Relaxed structures from a DFT study of Ti on Ga's site in Ga7AlAs8 (F-43m)

They can include metastable forms and reference structures, such as a clean host or a free molecule. Learned potentials proposed many of the starting structures, and made any amorphous part.

A periodic cell (Al4As32Ga27Ti, charge +1), relaxed in r2SCAN:
64
Lattice="0 11.3396 0 -11.3396 0 0 0 0 11.3396" pbc="T T T"
Ga -8.492 2.847 0.017
Al -0.008 5.664 0.004
Ga -2.858 8.482 0.01
Al -5.676 11.332 0.005
Ti -0.041 11.299 0.034
As -7.076 1.422 1.417
As -1.44 1.458 1.432
As -9.918 4.264 1.416
As -4.252 4.257 1.416
As -7.084 7.088 1.413
As -1.417 7.083 1.416
As -9.883 9.9 1.433
As -4.257 9.922 1.415
Ga -5.667 2.843 2.834
Ga -8.495 5.672 2.833
Ga -2.838 5.677 2.836
Ga -5.663 8.501 2.834
Ga -8.483 0.033 2.853
Ga -11.307 2.856 2.851
Ga -0.011 8.482 2.855
Ga -2.858 11.33 2.853
As -1.418 4.256 4.248
As -7.083 9.92 4.248
As -9.928 1.412 4.266
As -4.262 1.421 4.259
As -7.085 4.253 4.25
As -9.918 7.077 4.258
As -4.26 7.08 4.255
As -1.42 9.922 4.252
Ga -5.677 0.001 5.673
Ga -8.499 2.838 5.664
Ga -2.837 2.843 5.664
Al -5.674 5.666 5.669
Ga 0.001 5.664 5.673
Ga -8.497 8.504 5.663
Ga -2.84 8.501 5.659
Al -0.007 11.331 5.669
As -7.092 1.423 7.091
As -1.417 1.422 7.071
As -9.917 4.246 7.089
As -4.255 4.253 7.08
As -7.087 7.085 7.08
As -1.422 7.087 7.08
As -9.919 9.922 7.072
As -4.252 9.92 7.08
Ga -2.856 0.034 8.477
Ga -5.667 2.84 8.498
Ga -0.02 2.848 8.488
Ga -8.501 5.673 8.497
Ga -2.84 5.671 8.493
Ga -11.308 8.483 8.477
Ga -5.669 8.501 8.492
Ga -8.492 11.319 8.489
As -9.948 1.392 9.944
As -4.271 1.409 9.923
As -7.094 4.247 9.914
As -1.419 4.264 9.914
As -9.93 7.07 9.923
As -4.262 7.079 9.915
As -7.075 9.921 9.914
As -1.441 9.899 9.877
Ga -2.859 2.857 11.299
Ga -5.676 5.664 11.335
Ga -8.484 8.482 11.299

A periodic cell (Al4As32Ga27Ti, charge -1, atomic moments summing to 1.5 μB), relaxed in r2SCAN:
64
Lattice="0 11.3396 0 -11.3396 0 0 0 0 11.3396" pbc="T T T"
Ga -2.851 2.842 0.011
Al -0.008 5.662 0.001
Ga -8.498 8.489 0.011
Al -5.679 11.331 0.002
Ti -0.015 11.325 0.008
As -7.091 1.417 1.413
As -9.924 4.249 1.414
As -4.266 4.265 1.417
As -7.073 7.074 1.418
As -1.418 7.089 1.414
As -4.25 9.922 1.414
As -1.455 1.461 1.45
As -9.879 9.886 1.45
Ga -2.843 0.02 2.84
Ga -5.674 2.832 2.828
Ga -0.015 2.842 2.847
Ga -8.508 5.667 2.827
Ga -2.835 5.678 2.83
Ga -11.319 8.496 2.84
Ga -5.662 8.505 2.831
Ga -8.498 11.325 2.847
As -7.089 4.252 4.248
As -1.418 9.921 4.247
As -9.929 1.41 4.259
As -4.265 1.42 4.259
As -1.421 4.266 4.261
As -9.92 7.075 4.26
As -4.261 7.078 4.257
As -7.074 9.919 4.261
Ga -5.67 0.001 5.665
Ga -8.508 2.832 5.662
Ga -2.832 2.831 5.668
Al -5.678 5.663 5.674
Ga 0.001 5.669 5.665
Ga -8.508 8.508 5.668
Ga -2.835 8.505 5.658
Al -0.007 11.332 5.675
As -7.076 1.42 7.073
As -1.419 1.418 7.088
As -9.92 4.264 7.073
As -4.25 4.252 7.084
As -7.089 7.089 7.085
As -1.421 7.073 7.069
As -9.922 9.92 7.087
As -4.266 9.919 7.069
Ga -8.497 0.02 8.491
Ga -11.319 2.843 8.492
Ga -5.665 2.832 8.503
Ga -8.507 5.674 8.504
Ga -2.832 5.668 8.504
Ga -5.673 8.508 8.504
Ga -0.016 8.489 8.493
Ga -2.852 11.325 8.493
As -4.262 1.41 9.926
As -9.888 1.451 9.886
As -1.418 4.247 9.916
As -7.076 4.262 9.916
As -9.93 7.078 9.924
As -4.265 7.075 9.917
As -7.093 9.921 9.916
As -1.456 9.884 9.874
Ga -8.496 2.845 11.318
Ga -5.671 5.669 11.336
Ga -2.844 8.496 11.315

A periodic cell (Al4As32Ga27Ti, atomic moments summing to 0.8 μB), relaxed in r2SCAN:
64
Lattice="0 11.3396 0 -11.3396 0 0 0 0 11.3396" pbc="T T T"
Al -0.006 5.663 0.002
Al -5.677 11.332 0.003
Ti -0.03 11.304 0.025
As -7.084 1.422 1.414
As -1.441 1.483 1.438
As -9.916 4.261 1.416
As -4.261 4.264 1.416
As -7.077 7.077 1.413
As -1.419 7.082 1.416
As -4.251 9.92 1.412
As -9.886 9.875 1.454
Ga -8.494 0.012 2.844
Ga -2.841 0.006 2.836
Ga -5.668 2.837 2.83
Ga -8.499 5.67 2.833
Ga -2.838 5.677 2.835
Ga -5.665 8.504 2.829
Ga -11.331 2.86 2.851
Ga -11.334 8.477 2.855
As -7.085 4.25 4.25
As -1.418 9.92 4.247
As -9.931 1.411 4.258
As -4.257 1.417 4.255
As -1.419 4.265 4.258
As -9.918 7.069 4.266
As -4.26 7.085 4.254
As -7.083 9.921 4.251
Ga -5.674 0.002 5.67
Ga -8.505 2.834 5.662
Ga -2.834 2.838 5.665
Al -5.674 5.666 5.668
Ga 0.001 5.664 5.673
Ga -8.504 8.506 5.666
Ga -2.834 8.503 5.66
Al -0.007 11.331 5.67
As -7.089 1.421 7.086
As -1.416 1.422 7.078
As -9.916 4.256 7.078
As -4.256 4.251 7.08
As -7.086 7.087 7.08
As -1.42 7.076 7.074
As -9.921 9.921 7.082
As -4.255 9.921 7.078
Ga -8.503 0.003 8.499
Ga -2.847 0.012 8.488
Ga -5.665 2.834 8.502
Ga -11.337 2.851 8.489
Ga -8.503 5.673 8.498
Ga -2.839 5.669 8.496
Ga -11.335 8.483 8.484
Ga -5.671 8.505 8.498
As -9.924 1.44 9.916
As -4.262 1.409 9.927
As -7.085 4.255 9.913
As -1.42 4.261 9.912
As -9.927 7.075 9.923
As -4.268 7.072 9.915
As -7.085 9.92 9.916
As -1.456 9.875 9.877
Ga -8.495 2.848 11.332
Ga -2.855 2.858 11.326
Ga -5.676 5.663 11.333
Ga -8.49 8.485 11.33
Ga -2.855 8.479 11.331

A periodic cell (Al4As32Ga27Ti, charge +1), relaxed in r2SCAN:
64
Lattice="0 11.3396 0 -11.3396 0 0 0 0 11.3396" pbc="T T T"
As -7.068 1.423 1.409
As -1.436 1.403 1.373
As -9.94 4.23 1.438
As -4.252 4.255 1.412
As -7.088 7.084 1.406
As -1.411 7.103 1.408
As -9.918 9.918 1.415
As -4.259 9.916 1.408
Ga -5.662 2.837 2.832
Ga -8.489 5.689 2.849
Ga -2.851 5.706 2.802
Ga -5.669 8.5 2.83
Ga 0 8.511 2.833
Ga -8.472 11.326 2.8
Ga -2.854 11.316 2.839
Ti -0.03 2.795 2.87
As -4.252 1.418 4.249
As -7.071 4.261 4.245
As -9.884 1.393 4.274
As -1.435 4.291 4.265
As -9.917 7.103 4.251
As -4.257 7.089 4.257
As -7.078 9.923 4.251
As -1.412 9.924 4.25
Ga -5.663 0.001 5.669
Ga -2.855 2.827 5.691
Ga -8.474 2.867 5.681
Ga -11.31 5.696 5.685
Al -5.669 5.676 5.674
Ga -8.494 8.511 5.671
Ga -2.832 8.508 5.663
Al -0.002 11.314 5.693
As -7.081 1.417 7.086
As -1.412 1.417 7.083
As -9.918 4.255 7.09
As -4.258 4.261 7.092
As -7.082 7.092 7.085
As -1.415 7.094 7.086
As -9.914 9.911 7.098
As -4.246 9.924 7.08
Ga -2.834 0.005 8.496
Ga -5.668 2.838 8.508
Ga -0.001 2.835 8.495
Ga -8.498 5.681 8.502
Ga -2.834 5.679 8.498
Ga -11.329 8.497 8.513
Ga -5.664 8.51 8.496
Ga -8.494 11.336 8.499
As -9.918 1.419 9.906
As -4.257 1.409 9.918
As -7.089 4.261 9.923
As -1.41 4.261 9.904
As -9.921 7.074 9.933
As -4.251 7.093 9.917
As -7.082 9.919 9.916
As -1.418 9.924 9.913
Ga -8.487 2.818 11.321
Ga -2.852 2.865 11.297
Ga -5.664 5.676 11.332
Al -0.013 5.671 11.338
Ga -8.501 8.505 11.327
Ga -2.833 8.51 11.331
Ga -11.31 11.322 11.312
Al -5.67 11.333 11.332

A periodic cell (Al4As32Ga27Ti, charge -1, atomic moments summing to 1.5 μB), relaxed in r2SCAN:
64
Lattice="0 11.3396 0 -11.3396 0 0 0 0 11.3396" pbc="T T T"
Al -5.673 0 0.001
Ga -2.83 8.507 0.001
As -7.085 1.416 1.413
As -1.444 1.39 1.377
As -9.875 4.3 1.366
As -4.249 4.257 1.412
As -7.072 7.103 1.412
As -1.416 7.083 1.411
As -9.919 9.923 1.412
As -4.263 9.916 1.41
Ti -11.325 2.824 2.842
Ga -5.669 2.839 2.83
Ga -8.49 5.682 2.812
Ga -11.338 8.504 2.831
Ga -5.662 8.506 2.833
Ga -8.494 11.33 2.849
Ga -2.84 11.337 2.804
Ga -2.844 5.681 2.853
As -4.25 1.417 4.249
As -1.416 9.929 4.247
As -9.877 1.367 4.301
As -7.086 4.257 4.251
As -1.442 4.289 4.277
As -9.918 7.083 4.25
As -4.266 7.097 4.258
As -7.07 9.912 4.25
Ga -5.664 0.003 5.666
Ga -8.494 2.82 5.677
Ga -2.84 2.862 5.67
Al -5.672 5.665 5.667
Ga -0.02 5.679 5.678
Ga -8.504 8.505 5.663
Ga -2.829 8.509 5.661
Al -11.322 11.325 5.681
As -7.071 1.418 7.097
As -1.414 1.421 7.077
As -9.919 4.256 7.085
As -4.261 4.257 7.092
As -7.084 7.087 7.081
As -1.417 7.103 7.099
As -9.914 9.915 7.094
As -4.247 9.923 7.084
Ga -8.503 0.004 8.505
Ga -2.829 0.008 8.497
Ga -11.338 2.837 8.504
Ga -5.661 2.835 8.502
Ga -8.504 5.676 8.501
Ga -2.832 5.667 8.502
Ga -11.331 8.508 8.5
Ga -5.667 8.506 8.5
As -9.919 1.418 9.924
As -4.265 1.41 9.911
As -7.073 4.255 9.905
As -1.416 4.258 9.925
As -9.927 7.095 9.912
As -4.248 7.088 9.922
As -7.083 9.924 9.92
As -1.418 9.91 9.903
Ga -2.844 2.816 11.327
Ga -8.489 2.854 11.327
Al -11.319 5.677 11.331
Ga -5.669 5.67 11.337
Ga -8.505 8.505 11.332
Ga -0.021 11.329 11.329

A periodic cell (Al4As32Ga27Ti, atomic moments summing to 0.8 μB), relaxed in r2SCAN:
64
Lattice="0 11.3396 0 -11.3396 0 0 0 0 11.3396" pbc="T T T"
Al -11.331 5.665 0.004
As -7.073 1.419 1.405
As -1.461 1.386 1.378
As -9.895 4.256 1.412
As -4.25 4.256 1.412
As -7.08 7.092 1.406
As -1.412 7.089 1.411
As -9.917 9.925 1.416
As -4.266 9.909 1.408
Ga -5.666 2.838 2.831
Ga -8.489 5.683 2.826
Ga -2.852 5.696 2.832
Ga -5.67 8.5 2.829
Ga 0 8.508 2.83
Ga -8.473 11.329 2.826
Ga -2.856 11.319 2.822
Ti -0.021 2.805 2.862
As -4.251 1.418 4.249
As -7.075 4.264 4.248
As -9.918 7.093 4.248
As -1.414 9.929 4.247
As -9.858 1.389 4.279
As -1.459 4.29 4.281
As -4.267 7.096 4.257
As -7.072 9.916 4.251
Ga -5.662 0.003 5.667
Ga -8.474 2.843 5.678
Ga -2.855 2.845 5.687
Ga -11.33 5.683 5.675
Al -5.671 5.673 5.675
Ga -8.5 8.51 5.666
Ga -2.83 8.508 5.659
Al -11.328 11.332 5.675
As -7.074 1.417 7.092
As -1.413 1.42 7.078
As -9.917 4.254 7.083
As -4.264 4.26 7.098
As -7.085 7.094 7.085
As -1.414 7.095 7.087
As -9.918 9.917 7.091
As -4.242 9.926 7.08
Ga -8.501 0.001 8.499
Ga -2.831 0.009 8.498
Ga -5.669 2.838 8.506
Ga 0 2.838 8.498
Ga -8.502 5.676 8.501
Ga -2.829 5.672 8.501
Ga -11.329 8.502 8.507
Ga -5.662 8.51 8.496
As -9.919 1.421 9.916
As -4.267 1.411 9.912
As -7.08 4.26 9.915
As -1.412 4.258 9.918
As -9.923 7.08 9.926
As -4.246 7.091 9.918
As -7.086 9.92 9.913
As -1.415 9.921 9.912
Ga -8.488 2.841 11.325
Ga -2.852 2.837 11.311
Ga -5.663 5.674 11.333
Ga -8.503 8.506 11.331
Ga -2.828 8.508 11.337
Ga -11.33 11.332 11.325
Al -5.672 11.331 11.333

A periodic cell (Al8As64Ga55Ti, charge +1), relaxed in r2SCAN:
128
Lattice="-11.3396 0 11.3396 0 11.3396 11.3396 -11.3396 11.3396 0" pbc="T T T"
As -1.432 1.407 1.4
As -4.261 4.254 1.42
As -7.085 7.088 1.414
As -9.921 9.911 1.415
Ti 0 2.833 2.832
As -4.259 1.42 4.253
As -7.09 4.255 4.251
As -1.428 4.265 4.261
As -9.921 7.082 4.25
As -4.263 7.095 4.26
As -12.753 9.918 4.253
As -7.082 9.916 4.258
As -9.901 12.75 4.262
Al -5.676 5.667 5.666
Ga -14.175 8.502 5.671
Ga -8.509 8.499 5.67
Al -11.349 11.327 5.681
Ga -14.197 14.159 5.695
As -7.086 1.417 7.084
As -9.921 4.252 7.081
As -4.26 4.26 7.093
As -12.756 7.088 7.087
As -7.083 7.088 7.082
As -1.425 7.097 7.095
As -15.589 9.922 7.087
As -9.918 9.923 7.087
As -4.252 9.923 7.088
As -7.079 12.749 7.093
As -12.752 12.757 7.088
As -9.926 15.594 7.097
Ga -14.176 5.673 8.502
Ga -8.507 5.672 8.495
Ga -17.009 8.506 8.503
Ga -11.342 8.507 8.502
Ga -5.672 8.505 8.503
Ga -14.175 11.339 8.506
Ga -8.508 11.339 8.511
Ga -17.007 14.167 8.505
Ga -11.343 14.175 8.514
Ga -14.172 17.004 8.511
As -9.922 1.418 9.912
As -12.75 4.256 9.914
As -7.081 4.263 9.915
As -15.591 7.089 9.92
As -9.916 7.092 9.917
As -4.251 7.091 9.92
As -18.422 9.924 9.921
As -12.756 9.923 9.921
As -7.083 9.925 9.921
As -1.424 9.917 9.916
As -4.26 12.749 9.916
As -15.591 12.755 9.922
As -9.922 12.759 9.926
As -12.754 15.594 9.928
As -7.087 15.595 9.921
As -9.921 18.427 9.922
Ga -17.01 5.675 11.333
Al -11.348 5.687 11.322
Ga -14.175 8.507 11.336
Ga -8.507 8.514 11.336
Al -17.004 11.337 11.333
Ga -11.341 11.341 11.339
Al -5.675 11.342 11.342
Ga -19.819 14.154 11.313
Ga -14.171 14.172 11.336
Ga -8.504 14.179 11.341
Ga -16.998 17.007 11.341
Al -11.334 17.009 11.338
Ga -14.17 19.838 11.346
As -9.903 4.265 12.746
As -7.079 7.095 12.745
As -12.751 7.092 12.754
As -15.589 9.927 12.75
As -9.922 9.927 12.757
As -4.257 9.919 12.75
As -18.416 12.758 12.754
As -12.753 12.759 12.756
As -7.088 12.757 12.754
As -15.584 15.592 12.757
As -9.921 15.595 12.754
As -12.752 18.42 12.754
Ga -19.818 11.316 14.15
Ga -14.198 5.7 14.156
Ga -17.005 8.509 14.161
Ga -11.343 8.517 14.173
Ga -14.171 11.34 14.168
Ga -8.505 11.345 14.175
Ga -16.996 14.174 14.173
Ga -11.335 14.178 14.172
Ga -5.682 14.175 14.174
Ga -19.817 17.038 14.195
Ga -14.172 17.013 14.177
Ga -8.504 17.007 14.169
Ga -17.007 19.845 14.182
Ga -11.341 19.834 14.174
Ga -14.196 22.655 14.195
As -9.925 7.098 15.592
As -12.755 9.93 15.592
As -7.087 9.925 15.592
As -15.584 12.757 15.592
As -9.924 12.758 15.591
As -18.414 15.594 15.588
As -12.755 15.594 15.59
As -15.592 18.427 15.594
Ga -14.171 8.513 17.003
Ga -17.001 11.342 17.005
Al -11.335 11.342 17.006
Ga -19.815 14.201 17.037
Ga -14.171 14.18 17.009
Ga -8.504 14.173 17.004
Ga -22.663 17.035 17.033
Al -17.005 17.014 17.011
Ga -11.341 17.01 17.007
Ga -19.837 19.848 17.015
Ga -17.011 22.674 17.013
As -9.918 9.927 18.422
As -12.753 12.756 18.418
As -15.589 15.598 18.423
As -18.421 18.427 18.424
Ga -14.17 11.346 19.836
Ga -17.005 14.188 19.841
Ga -11.342 14.176 19.832
Ga -19.837 17.018 19.846
Ga -22.664 19.848 19.842
Ga -19.836 22.673 19.839
Ga -14.2 14.2 22.649
Ga -19.835 19.84 22.669
Ga -22.658 22.656 22.655

A periodic cell (Al8As64Ga55Ti, charge -1, atomic moments summing to 1.5 μB), relaxed in r2SCAN:
128
Lattice="-11.3396 0 11.3396 0 11.3396 11.3396 -11.3396 11.3396 0" pbc="T T T"
Ga -5.665 5.662 0.008
Ga -8.512 8.508 0.005
As -1.447 1.386 1.389
As -4.245 4.25 1.419
As -7.087 7.086 1.417
As -9.922 9.93 1.419
Ga -5.663 2.834 2.835
Ga -8.504 5.669 2.838
Ga -11.341 8.514 2.835
Ga -5.666 8.502 2.838
Ga -2.841 5.675 2.862
Ga -8.497 11.335 2.859
As -7.076 9.909 4.25
As -4.246 1.417 4.251
As -7.083 4.254 4.255
As -1.449 4.282 4.284
As -9.922 7.091 4.254
As -4.265 7.096 4.255
As -12.757 9.931 4.251
As -9.886 12.714 4.296
Ga -5.665 0.005 5.664
Ga -8.504 2.836 5.67
Ga -2.842 2.861 5.677
Ga -11.336 5.67 5.672
Al -5.669 5.672 5.672
Ga -0.027 5.674 5.676
Ga -14.167 8.509 5.662
Ga -8.503 8.509 5.675
Ga -2.839 8.503 5.672
Al -11.322 11.335 5.674
Ga -5.674 11.337 5.673
Ga -8.497 14.151 5.674
As -7.087 1.416 7.088
As -9.921 4.252 7.093
As -4.266 4.255 7.097
As -12.758 7.086 7.088
As -7.086 7.086 7.085
As -1.416 7.098 7.098
As -15.591 9.922 7.087
As -9.929 9.916 7.094
As -4.254 9.923 7.088
As -12.756 12.758 7.078
As -7.076 12.76 7.099
As -9.922 15.592 7.08
Ga -8.51 0.003 8.51
Ga -11.341 2.834 8.516
Ga -5.666 2.837 8.504
Ga -14.168 5.661 8.511
Ga -8.503 5.675 8.509
Ga -2.838 5.671 8.503
Ga -17.012 8.504 8.506
Ga -11.334 8.505 8.504
Ga -5.673 8.505 8.505
Ga -0.001 8.504 8.505
Ga -14.168 11.347 8.5
Ga -8.503 11.335 8.5
Ga -2.838 11.339 8.508
Ga -11.34 14.175 8.495
Ga -5.667 14.172 8.506
Ga -8.511 17.005 8.501
As -9.923 1.415 9.931
As -12.757 4.251 9.933
As -7.076 4.25 9.911
As -15.592 7.084 9.925
As -9.929 7.095 9.915
As -4.254 7.087 9.923
As -18.428 9.923 9.926
As -12.758 9.921 9.922
As -7.088 9.925 9.924
As -1.417 9.911 9.911
As -15.593 12.754 9.924
As -9.922 12.756 9.919
As -4.265 12.757 9.914
As -12.757 15.593 9.92
As -7.088 15.592 9.922
As -9.924 18.425 9.925
Ga -8.497 2.856 11.335
Al -11.321 5.675 11.335
Ga -5.673 5.672 11.338
Ga -14.169 8.499 11.347
Ga -8.502 8.501 11.335
Ga -2.838 8.507 11.339
Al -17.012 11.341 11.343
Ga -11.336 11.337 11.338
Al -5.668 11.337 11.337
Ga -0.027 11.334 11.335
Ga -2.839 14.147 11.336
Ga -14.176 14.176 11.337
Ga -8.504 14.172 11.341
Al -11.343 17.01 11.338
As -9.883 4.297 12.712
As -12.757 7.078 12.757
As -7.076 7.098 12.76
As -15.593 9.922 12.756
As -9.921 9.917 12.758
As -4.266 9.913 12.756
As -18.429 12.752 12.754
As -12.757 12.755 12.756
As -7.082 12.754 12.754
As -15.597 15.591 12.758
As -9.924 15.595 12.755
As -12.756 18.429 12.755
Ga -2.841 11.333 14.148
Ga -8.497 5.674 14.154
Ga -11.341 8.494 14.176
Ga -5.667 8.505 14.172
Ga -14.177 11.336 14.178
Ga -8.503 11.341 14.173
Ti -22.666 14.173 14.174
Ga -17.023 14.174 14.176
Ga -11.337 14.174 14.175
Ga -14.176 17.013 14.172
As -9.922 7.08 15.595
As -12.757 9.919 15.594
As -7.087 9.922 15.593
As -15.597 12.756 15.594
As -9.926 12.753 15.596
As -18.43 15.595 15.596
As -12.758 15.592 15.593
As -15.593 18.426 15.595
Ga -8.51 8.5 17.008
Al -11.343 11.336 17.013
Ga -14.177 14.171 17.014
Al -17.011 17.005 17.006
As -9.923 9.923 18.427
As -12.756 12.755 18.429
As -15.592 15.594 18.428
As -18.426 18.423 18.425

A periodic cell (Al8As64Ga55Ti, atomic moments summing to 0.8 μB), relaxed in r2SCAN:
128
Lattice="-11.3396 0 11.3396 0 11.3396 11.3396 -11.3396 11.3396 0" pbc="T T T"
As -1.457 1.399 1.395
As -4.259 4.254 1.416
As -7.088 7.089 1.416
As -9.92 9.924 1.42
Ga -8.504 5.669 2.834
Ga -2.857 5.686 2.84
Ga -11.341 8.506 2.835
As -4.259 1.415 4.256
As -7.087 4.254 4.254
As -1.462 4.272 4.278
As -9.921 7.089 4.252
As -4.268 7.096 4.257
As -12.755 9.928 4.25
As -7.075 9.914 4.255
As -9.878 12.739 4.275
Ga -2.858 2.839 5.69
Ga -11.337 5.67 5.669
Al -5.674 5.669 5.671
Ga -14.168 8.508 5.668
Ga -8.505 8.506 5.672
Al -11.335 11.341 5.669
Ga -11.339 17.014 5.678
As -7.089 1.415 7.089
As -9.92 4.252 7.088
As -4.268 4.256 7.098
As -12.754 7.086 7.087
As -7.086 7.087 7.086
As -1.417 7.09 7.092
As -15.59 9.922 7.087
As -9.924 9.925 7.086
As -4.249 9.92 7.089
As -12.755 12.759 7.083
As -7.073 12.754 7.097
As -9.92 15.589 7.088
Ga -14.169 5.668 8.508
Ga -8.504 5.672 8.504
Ga -17.009 8.504 8.505
Ga -11.336 8.505 8.503
Ga -5.672 8.504 8.505
Ga -14.169 11.34 8.502
Ga -8.504 11.337 8.505
Ga -17.006 14.168 8.506
Ga -11.341 14.174 8.506
Ga -14.174 17.005 8.506
As -9.92 1.419 9.923
As -12.754 4.25 9.925
As -7.074 4.254 9.912
As -15.591 7.086 9.924
As -9.925 7.087 9.922
As -4.25 7.088 9.921
As -18.423 9.923 9.923
As -12.754 9.921 9.923
As -7.088 9.922 9.922
As -1.417 9.92 9.92
As -15.588 12.753 9.923
As -9.921 12.757 9.923
As -4.267 12.753 9.914
As -12.755 15.594 9.924
As -7.09 15.593 9.92
As -9.923 18.425 9.925
Al -11.336 5.671 11.337
Ga -19.845 8.507 11.337
Ga -14.169 8.5 11.342
Ga -8.504 8.502 11.338
Al -17.002 11.335 11.337
Ga -11.337 11.338 11.34
Al -5.675 11.337 11.339
Ga 0.001 11.335 11.334
Ga -19.819 14.174 11.324
Ga -14.172 14.174 11.338
Ga -8.504 14.175 11.342
Ga -2.856 14.169 11.321
Ga -17.002 17.008 11.339
Al -11.339 17.01 11.34
Ga -5.673 17.01 11.338
Ga -14.175 19.845 11.344
As -9.874 4.275 12.73
As -12.755 7.08 12.759
As -7.073 7.095 12.754
As -15.587 9.921 12.754
As -9.92 9.919 12.758
As -4.264 9.916 12.754
As -18.414 12.751 12.752
As -12.754 12.756 12.757
As -7.086 12.754 12.755
As -15.588 15.592 12.759
As -9.922 15.595 12.755
As -12.754 18.427 12.755
Ti -11.336 2.841 14.175
Ga -17.006 8.506 14.169
Ga -11.341 8.502 14.175
Ga -19.822 11.327 14.176
Ga -14.172 11.336 14.174
Ga -8.504 11.34 14.175
Ga -2.854 11.325 14.171
Ga -17.008 14.174 14.175
Ga -11.335 14.175 14.174
Ga -5.674 14.174 14.175
Ga -19.82 17.023 14.174
Ga -14.172 17.014 14.175
Ga -17.005 19.844 14.178
As -9.921 7.083 15.591
As -12.755 9.921 15.593
As -7.089 9.919 15.593
As -15.589 12.756 15.592
As -9.924 12.755 15.594
As -18.414 15.597 15.598
As -12.756 15.593 15.592
As -15.589 18.429 15.595
Ga -14.174 8.504 17.006
Ga -17.002 11.338 17.01
Al -11.339 11.337 17.009
Ga -5.673 11.336 17.011
Ga -19.819 14.172 17.025
Ga -14.172 14.175 17.011
Ga -8.504 14.174 17.007
Al -17.001 17.012 17.012
Ga -19.845 19.841 17.012
As -9.922 9.924 18.425
As -12.754 12.754 18.424
As -15.586 15.596 18.427
As -18.423 18.425 18.425
Ga -14.173 11.343 19.843
Ga -17.005 14.181 19.843
Ga -11.341 14.174 19.844
Ga -19.845 17.013 19.842
Ga -22.673 19.845 19.845
Ga -19.845 22.675 19.846

A periodic cell (Al4As32Ga27Ti, charge +1), relaxed in HSE06:
64
Lattice="0 11.3396 0 -11.3396 0 0 0 0 11.3396" pbc="T T T"
Al -0.007 5.663 0.003
Al -5.669 11.337 0.002
As -7.079 1.426 1.408
As -1.427 1.408 1.38
As -9.948 4.221 1.449
As -4.257 4.259 1.409
As -7.086 7.091 1.411
As -1.406 7.095 1.408
As -9.915 9.913 1.409
As -4.252 9.92 1.412
Ga -5.664 2.839 2.827
Ga -8.489 5.684 2.843
Ga -2.853 5.703 2.801
Ga -11.337 8.509 2.83
Ga -5.665 8.502 2.832
Ga -8.476 11.32 2.8
Ga -2.852 11.324 2.844
Ti -0.033 2.795 2.872
As -4.254 1.423 4.247
As -7.077 4.257 4.242
As -9.916 7.096 4.244
As -1.409 9.926 4.246
As -9.889 1.402 4.266
As -1.425 4.289 4.259
As -4.256 7.087 4.261
As -7.081 9.919 4.254
Ga -2.849 2.826 5.685
Ga -8.475 2.867 5.687
Ga -11.306 5.697 5.689
Al -5.67 5.666 5.671
Ga -8.501 8.507 5.672
Ga -2.833 8.514 5.662
Ga -5.661 11.338 5.667
Al -0.006 11.323 5.685
As -7.079 1.413 7.086
As -1.408 1.423 7.083
As -9.915 4.257 7.094
As -4.253 4.257 7.086
As -7.08 7.088 7.08
As -1.421 7.095 7.083
As -9.921 9.92 7.088
As -4.25 9.922 7.087
Ga -2.831 0.005 8.495
Ga -11.336 2.837 8.5
Ga -5.666 2.837 8.505
Ga -8.5 5.686 8.506
Ga -2.832 5.673 8.499
Ga -11.33 8.499 8.507
Ga -5.669 8.506 8.502
Ga -8.5 11.337 8.499
As -9.915 1.423 9.912
As -4.257 1.407 9.919
As -7.086 4.26 9.917
As -1.408 4.259 9.912
As -9.93 7.076 9.933
As -4.248 7.09 9.917
As -7.08 9.93 9.919
As -1.418 9.921 9.913
Ga -8.491 2.828 11.322
Ga -2.855 2.865 11.304
Ga -5.671 5.679 11.33
Ga -8.498 8.501 11.322
Ga -2.832 8.507 11.334
Ga -11.306 11.32 11.311

A periodic cell (Al4As32Ga27Ti, net moment 1 μB), relaxed in HSE06:
64
Lattice="0 11.3396 0 -11.3396 0 0 0 0 11.3396" pbc="T T T"
Al -11.331 5.665 0.004
As -7.073 1.419 1.405
As -1.461 1.386 1.378
As -9.895 4.256 1.412
As -4.25 4.256 1.412
As -7.08 7.092 1.406
As -1.412 7.089 1.411
As -9.917 9.925 1.416
As -4.266 9.909 1.408
Ga -5.666 2.838 2.831
Ga -8.489 5.683 2.826
Ga -2.852 5.696 2.832
Ga -5.67 8.5 2.829
Ga 0 8.508 2.83
Ga -8.473 11.329 2.826
Ga -2.856 11.319 2.822
Ti -0.021 2.805 2.862
As -4.251 1.418 4.249
As -7.075 4.264 4.248
As -9.918 7.093 4.248
As -1.414 9.929 4.247
As -9.858 1.389 4.279
As -1.459 4.29 4.281
As -4.267 7.096 4.257
As -7.072 9.916 4.251
Ga -5.662 0.003 5.667
Ga -8.474 2.843 5.678
Ga -2.855 2.845 5.687
Ga -11.33 5.683 5.675
Al -5.671 5.673 5.675
Ga -8.5 8.51 5.666
Ga -2.83 8.508 5.659
Al -11.328 11.332 5.675
As -7.074 1.417 7.092
As -1.413 1.42 7.078
As -9.917 4.254 7.083
As -4.264 4.26 7.098
As -7.085 7.094 7.085
As -1.414 7.095 7.087
As -9.918 9.917 7.091
As -4.242 9.926 7.08
Ga -8.501 0.001 8.499
Ga -2.831 0.009 8.498
Ga -5.669 2.838 8.506
Ga 0 2.838 8.498
Ga -8.502 5.676 8.501
Ga -2.829 5.672 8.501
Ga -11.329 8.502 8.507
Ga -5.662 8.51 8.496
As -9.919 1.421 9.916
As -4.267 1.411 9.912
As -7.08 4.26 9.915
As -1.412 4.258 9.918
As -9.923 7.08 9.926
As -4.246 7.091 9.918
As -7.086 9.92 9.913
As -1.415 9.921 9.912
Ga -8.488 2.841 11.325
Ga -2.852 2.837 11.311
Ga -5.663 5.674 11.333
Ga -8.503 8.506 11.331
Ga -2.828 8.508 11.337
Ga -11.33 11.332 11.325
Al -5.672 11.331 11.333
